| compound | symmetry | case | theory | remark | result |
|---|---|---|---|---|---|
| CdSnO$_{2}$ | P4/nmm, No. 129 | - | GLLB-SC | - | m$_{h}$* (harmonic average over directions) 0.758 m₀ |
| ordered WSe$_{1.25}$Te$_{0.75}$ | Pm, No. 6 | - | LDA | - | m$_{h}$* (harmonic average over directions) 1.193 m₀ |
| YSc$_{2}$InN$_{4}$ | I-4m2, No. 119 | - | vdW-DF | - | m$_{h}$* (harmonic average over directions) 0.339 m₀ |
| Ba$_{3}$ZrTi$_{2}$O$_{9}$ | P4/mmm, No. 123 | biaxially strained by -3.6% in the (001) plane | PBEsol | - | m$_{h}$* (harmonic average over directions) 1.520 m₀; E$_{strain}$ 44.16 meV/atom; average of the two in-plane principal stresses (tension taken as positive) -15.64 GPa |
| Cd2ZnO3 | Imm2 | - | r2SCAN | doubtful: the gap is so narrow that the bands may be inverted | m$_{h}$* (harmonic average over directions) 0.174 m₀ |
| Mg4ZnO5 | I4/m | - | LDA | doubtful | m$_{h}$* (harmonic average over directions) 2.373 m₀ |
| Föppl-structure LiO | - | ε_[11-20] = -0.5%, uniaxial | r2SCAN | doubtful | m$_{h}$* (harmonic average over directions) 2.684 m₀ |
| ordered LiTa$_{0.5}$Nb$_{0.5}$O$_{3}$ | C2, No. 5 | (001) in-plane biaxial strain of -4.5%, no out-of-plane cell relaxation | PBE | doubtful | m$_{h}$* (harmonic average over directions) 1.492 m₀ |
| cubic BaTiO$_{3}$ | - | biaxially strained by +2% in the (001) plane | PBEsol+U | doubtful | m$_{h}$* (harmonic average over directions) 1.116 m₀ |
| BN | P-6m2 | +1% biaxial strain in the (0001) plane | rev-vdW-DF2 | doubtful | m$_{h}$* (harmonic average over directions) 0.932 m₀ |
| LuAlS$_{3}$ | C2/m, No. 12 | - | RPBE | - | m$_{h}$* (harmonic average over directions) 0.565 m₀ |
| Sc2GaAl3N6 | Cm | - | PBE | - | m$_{h}$* (harmonic average over directions) 0.376 m₀ |
| Ba2YCu5S6 | C2/m | - | PBEsol | - | m$_{h}$* (harmonic average over directions) 0.717 m₀ |
| ordered W$_{0.5}$Mo$_{0.5}$SSe | P3m1, No. 156 | under 1.5 GPa | GFN1-xTB (tight binding) | - | m$_{h}$* (harmonic average over directions) 0.608 m₀ |
| WO$_{3}$ | Cmcm, No. 63 | biaxially strained by +1.6% in the (010) plane | PBE | doubtful | m$_{h}$* (harmonic average over directions) 1.721 m₀ |
| ordered In$_{0.4}$Al$_{0.6}$P$_{0.4}$As$_{0.6}$ | R3m, No. 160 | biaxially strained by -1.5% in the (11-20) plane | PBEsol | - | m$_{h}$* (harmonic average over directions) 0.232 m₀; E$_{strain}$ 4.708 meV/atom; average of the two in-plane principal stresses (tension taken as positive) -2.102 GPa |
| příbramite (CuSbSe$_{2}$) | Pnma, No. 62 | biaxially strained by +1.5% in the (001) plane | GLLB-SC | - | m$_{h}$* (harmonic average over directions) 1.490 m₀ |
| ordered Ge$_{1.5}$Si$_{1.5}$N$_{4}$ | P-6, No. 174 | biaxially strained by -1% in the (0001) plane | PBEsol | doubtful | m$_{h}$* (harmonic average over directions) 1.557 m₀; E$_{strain}$ 3.483 meV/atom |
| Ba$_{2}$LaNbO$_{6}$ | C2/m, No. 12 | biaxially strained by -1.6% in the (010) plane | PBEsol | doubtful | m$_{h}$* (harmonic average over directions) 1.401 m₀ |
| CdF$_{2}$ | - | two-dimensional crystal, both in-plane lattice constants changed by +3% | LDA | doubtful | m$_{h}$* (harmonic average over directions) 1.716 m₀ |
| ordered WS$_{1.25}$Se$_{0.75}$ | P3m1, No. 156 | - | LDA | - | m$_{h}$* (harmonic average over directions) 0.945 m₀ |
| Mg3Cd2Zn3O8 | P3m1 | +3% uniaxial strain along [1-100] | PBE | - | m$_{h}$* (harmonic average over directions) 0.741 m₀; E$_{strain}$ 3.718 meV/atom; σ (uniaxial, tension positive) 3.136 GPa |
| Zn$_{2}$As$_{2}$O$_{7}$ | C2/m, No. 12 | biaxially strained by -2% in the (010) plane | PBEsol | doubtful | m$_{h}$* (harmonic average over directions) 1.876 m₀ |
| MgZnO2 | P3m1 | +3% biaxial strain in the (0001) plane | PBEsol | doubtful | m$_{h}$* (harmonic average over directions) 0.693 m₀ |